First-principles data

Ag at the hcp Ru Σ13 (31-40)[0001] symmetric tilt boundary, 0.83 nm² per solute atom by r2SCAN (remark: this method missed its lab check) → E_seg at the most favorable segregation site, relative to a substitutional site in bulk Ru (negative if bound) -1.22 eV
V atom inserted into amorphous Ta50N32O18, geometry-optimized from the largest cavities, site average by r2SCAN (remark: a learned potential made the glass) → q_Bader(V) at the lowest-barrier saddle point 1.37 e, Bader volume of V at the saddle point of the lowest-barrier hop 10.4 Å³, local moment on the V atom at the top of the lowest migration barrier 1.70 Bohr magnetons, distance from V to its nearest atom at the easiest hop's saddle 1.95 angstrom
ZrCl4 over Pt(111) partly covered by a (2×2) O adlayer of one-quarter monolayer in fcc threefold hollows, coverage 0.94 × 10¹⁴ cm⁻², molecular state by r2SCAN+rVV10 (remark: not checked against measurements; a bond of the surface opens) → E_ads (negative for stable adsorption) -2.18 eV
nitrogen- and hydrogen-codoped monoclinic HfO2, space group P21/c, with N on 3.12% and H on 3.12% of anion sites, unstrained Hf32O60N2H2 supercell by HSE06 on r2SCAN+rVV10 geometries (remark: not checked against measurements) → energy relative to the polar orthorhombic Pca2_1 phase -86.7 meV per formula unit
CH3CCH2 adsorbed on Ni/Si-terminated NiSi(010) (axes b < a < c) by r2SCAN+rVV10//rev-vdW-DF2 (remark: the same calculation in rev-vdW-DF2 missed its lab check) → formation energy relative to CH4(g) and H2(g) 1.95 eV
InGaZnO4 [P2/m], Sn on Ga's site next to a vacancy of In, with its cations ordered, on the In site with 6 O neighbours at a mean 2.19 Å, net spin 1 μB at charge -1 and 0 μB at charge -2 by DD-r2SCAN + one-dimensional multiphonon theory with HSE06 coupling (remark: the same atoms are lower as another defect; from an extrapolated curve; such values missed their lab check badly, and real capture can be far faster) → direct multiphonon hole capture cross-section at room temperature, charge state -2 6.6e-15 cm²
wurtzite ZnO [P63mc], In on Zn's site next to a vacancy of O, net spin 0 μB at charge +3 and 1 μB at charge +2, in a metastable form at charge +2 by r2SCAN (remark: one charge is never the lowest (negative U); the pair isn't bound at some charges; one vibration describes it poorly; one charge would lose its carrier to a band; from an extrapolated curve; such values missed their lab check) → Huang–Rhys factor for lattice relaxation after the charge-state change +3 → +2, evaluated in charge state +2 83
gas-phase adduct of RuCl4 with H2O2 preceding protonolysis to Ru(OOH)Cl3 and HCl, S = 0 by ωB97X-D3(BJ) → length of the Ru–Cl bond that is cleaved in the reaction 2.19 angstrom, Ru-Cl MBO (bond broken on reaction) 1.00, length of the H–O bond that is cleaved in the reaction 0.98 angstrom, H-O MBO (bond broken on reaction) 0.94, Ru-O bond distance (bond that forms during the reaction) 2.25 angstrom, Mayer bond order (MBO) of the Ru–O bond created during the reaction 0.33
hydroxylated (001) face of anatase-phase TiO2 bearing 4.7 terminal OH groups per square nanometer, N atom (in C6H18N3Zr; bonded to 2 C and Zr) of the adsorbed product of the step O-H* + Zr(NMe2)4 → O-Zr(NMe2)3* + HNMe2, θ = 0.78 nm⁻² by r2SCAN+rVV10 (remark: the real surface's full reconstruction is left out; the product may have lower forms) → nitrogen–carbon bond length 1.45 angstrom, nitrogen–zirconium bond length 2.07 angstrom, height along the surface normal, measured from the adsorbate-free slab's topmost heavy atom 2.5 angstrom
gas-phase dissociative electron attachment e⁻ + BCl3(PMe3) → BCl3⁻ + PMe3 by CCSD(T)//ωB97X-D3(BJ) (remark: not checked against measurements) → thermodynamic threshold energy at 0 K 0.77 eV
α-cristobalite SiO2(101) with 4.9 single silanols per nm², band of the O-H stretch of OH bonded to Zr (one mode per cell) at the reacting site after the step Zr-O-H* + Hf(NMe2)4 → Zr-O-Hf(NMe2)3* + HNMe2 (earlier: ZrCl4 binds at O-H and loses Cl as HCl, then H2O replaces the grafted group's Cl with OH, releasing HCl (three times)), 1.6 nm² cell by rev-vdW-DF2 (remark: such values missed their lab check in r2SCAN+rVV10; the product may have lower forms) → harmonic frequency 3726 1/cm
cubic Y2O3 [Ia-3], oxygen–yttrium divacancy (V_O–V_Y), q = -3, Y site (6 × O, 2.28 Å) by r2SCAN (remark: such values missed their lab check) → mean initial-state O 1s binding energy shift of 2 atoms at 2.6 Å from the defect centre, relative to the pristine crystal -1.40 eV, mean initial-state O 1s binding energy shift of 2 atoms at 3.1 Å from the defect centre, relative to the pristine crystal -1.46 eV, initial-state chemical shift of the oxygen 1s binding energy for one atom 3.5 Å from the centre of the defect, referenced to the perfect lattice -0.72 eV, initial-state chemical shift of the oxygen 1s binding energy for one atom 3.6 Å from the centre of the defect, referenced to the perfect lattice -0.68 eV, initial-state chemical shift of the oxygen 1s binding energy for one atom 3.7 Å from the centre of the defect, referenced to the perfect lattice -0.66 eV, initial-state O 1s BE shift vs. pristine bulk (one atom at 3.8 Å from the defect center, lower-valued of 2 distinct environments there) -1.45 eV